DFT results

| Formula | Space group | Case | Functional | Electron-phonon coupling strength λ | Electron mean free path λ (300 K) [nm] |
|---|---|---|---|---|---|
| PtTi3 | Pm-3n, cubic | - | GGA-PBEsol | 0.692 | 1.876 |
| Rb | Im-3m, cubic | at 4.5 GPa | GGA-PBEsol | 0.096 | 31.10 |